Calculated properties

We ran r²SCAN+rVV10 on single Rh atom on free-standing monolayer 1H-MoSe2 with a V_MoSe6 vacancy complex (one Mo and its six Se neighbours missing) (adsorbed state, 74-atom supercell of the sheet) and found that its top filled electronic level, measured from the vacuum level on the side where the atom sits is -5.26 eV and its absolute LUMO level on the vacuum scale, atom side is -4.97 eV.
We ran HSE06 on r²SCAN geometries on a Ga atom (neighbours O at 1.82, 1.82 and 1.83 Å; nearest metal Ga at 2.90 Å; 1.79 Å from the defect) at an O vacancy (charge +1; the missing O was bonded to 2 Ga and 1 Zn; nearest metals Ga at 1.8 Å, Ga at 2.0 Å, Zn at 2.6 Å, Zn at 3.0 Å and Zn at 3.4 Å) in amorphous Ga-Zn oxide (Ga:Zn = 1:5) (remark: a learned potential made the glass; this form is never the stable one in HSE06) and found that its local s spin magnetization inside the PAW sphere is 0.031 electrons, its np↑ − np↓ within the atomic PAW sphere is 0.065 electrons and its atomic d spin population ρd within the PAW radius is 0.017 electrons.
We ran optB88-vdW//rev-vdW-DF2 on the reaction Ru(cymene)* + O* → Ru* + cyclo[C(CH(CH3)2)CHCHC(CH3)(O)CHCH]* on Ru(10-11) (cymene: p-cymene) (remark: the same calculation in rev-vdW-DF2 missed its lab check; the saddle is only one stage's, and another may be higher; DFT didn't follow the whole path) and found that its activation energy relative to the separately adsorbed reactants is 2.47 eV.
When a Si atom (bonded to 3 O at 1.65 to 1.75 Å and 1 Hf at 2.68 Å; 1.4 Å from the defect's centre; 0.3 Å into the amorphous SiO2 from the interface) at an O vacancy (charge -2; 0.3 Å into the orthorhombic Hf0.5Zr0.5O2 from the interface) in a stack of orthorhombic Hf0.5Zr0.5O2(100) on amorphous SiO2 is calculated with PBEsol ΔSCF on HSE06 geometries (remark: atoms' shifts narrowly missed their lab check; one small model of the interface; the alloy is an ordered stand-in; the frozen core made Si's shifts 12% too large in test molecules), the core-level shift (CLS) of Si 2p from its mean binding energy inside the pristine (defect-free) amorphous SiO2 is -2.76 eV, the ΔE_init(Si 2p) relative to the mean binding energy inside defect-free a-SiO2 is -1.46 eV and the Si 2p binding energy shift arising from final-state effects, relative to the average line inside the amorphous SiO2 in the absence of the defect is -1.30 eV.
When the reactant complex of the gas-phase addition MoOF4 + N2H4 → Mo(NH2NH)(OH)F4 (singlet) is calculated with PBE0-D3(BJ)//ωB97X-D3(BJ) (remark: not checked against measurements), the ΔH(298 K) relative to separated reactants is -64.7 kJ/mol.
When the reaction WCl5 → WCl4* + Cl* on amorphous HfO2 with 6.7 OH per 100 Å² of surface (1.19 nm² supercell) is calculated with HSE06-D3(BJ)//r²SCAN+rVV10 (remark: r2SCAN+rVV10 missed its lab check on barriers; a higher saddle may lie on the way; includes a rearrangement of the surface; one patch of a glass that a learned potential made; other bonds change too), the barrier height measured from the adsorbed state is 0.25 eV.
We ran ωB97M-V/SMD//B3LYP-D4 on the second intermediate in the aqueous cleavage of the Si-N bond of Si(NHSiH3)2(NH2)-NH2 (a cluster model of silicon nitride) by acid hydrolysis with H3O⁺ (3 further explicit waters, etchant at 1 mol/L, associative path; at this point: adduct) and found that its bond order (Wiberg) of the Si–N linkage to the departing fragment is 0.73, its central Si atomic charge (IAO) is 1.72 e, its IAO partial charge of the leaving nitrogen atom is -1.00 e and its WBI of the newly formed Si–O bond is 0.49.
We ran ωB97M-V//r²SCAN+rVV10 on the reaction [C4H7O2]* + Ru(EtCp)2 → EtCp* + [C4H7O2]Ru(EtCp) (Ru(EtCp)2 = bis(ethylcyclopentadienyl)ruthenium) at a full inhibitor layer of butanoic acid (bound by nPrCOOH + OH* → C4H7O2* + H2O; 3.4 per nm²), less one molecule per cell, on amorphous SiO2 with 4.1 OH per 100 Å² of surface (1.45 nm² supercell) (remark: not checked against measurements; one patch of a glass that a learned potential made; the slab has a lower form) and found that its ΔE_rxn (separated reactants → adsorbed products) is 1.99 eV and its overall energy change of reaction from isolated reactants to isolated products is 2.83 eV.
We ran HSE06 on r²SCAN geometries on a Zn atom (bonded to 3 O; to 4 O without the defect; 3.72 Å from the defect) at an O vacancy holding one H (charge -1; as H on metal; the missing O was bonded to 3 In and 1 Zn; nearest metals Zn at 1.9 Å, In at 2.2 Å, In at 2.6 Å, In at 3.1 Å and Zn at 3.7 Å) in amorphous In-Ga-Zn oxide (In:Ga:Zn = 1:1:2) (remark: such values missed their lab check; a learned potential made the glass; metals trap two of the electrons, and in HSE06 such forms are almost never as stable as charge +1; includes a lasting rearrangement of the glass) and found that its C_Q (e²qQ/h) of ⁶⁷Zn is 43.0 MHz.
When the aqueous cleavage of the Ga-O bond of Ga(OH)2(H2O)-OZn(OH)(H2O)2 (a cluster model of an oxide of In, Ga, Zn or Sn, such as IGZO or ITO) by HF2⁻ (pathway with the entering group first bound to the metal, at 1 M etchant with 3 more explicit waters) is calculated with PBE0-D3(BJ)/SMD//B3LYP-D4 (remark: this method missed its lab check; the metal has fewer neighbors than in many solids, so may react far more easily than its film; the metal may hold too few waters; ωB97M-V's barriers on metals are below measured ones; forms with a further bridge, which can be much lower, were left out), the ΔG‡(25 °C, largest rise from reactants or any earlier minimum, incl. off-path) is 25.1 kJ/mol and the lg(k/s⁻¹) per bond from Eyring theory at 25 °C and c(etchant) = 1 mol/L is 8.4.
When thermal ALD growth of Rh on the Rh(111) surface by alternating pulses of (η5-C5H5)Rh(C2H4)2 and H2O2 (doses: 10 Pa for 2 s then 100 Pa for 10 s, with 5 s purges) is calculated with a mean-field microkinetic model on optB88-vdW//rev-vdW-DF2 (worse than guessing on published processes) (remark: this model missed its lab check; depends on steps whose barriers are unknown; the model has no sink for the precursor's carbon, so any that stays limits growth), the lower limit of the ALD temperature window (scanned from 50 to 400 °C) is 200 °C.
We ran PBE0-D3(BJ) on gaseous Y(OMe)3 and found that its Y-O bond distance, center to ligand is 2.024 Å, its IAO atomic charge at the Y center is 1.44 e and its Bader charge of the central Y atom is 2.24 e.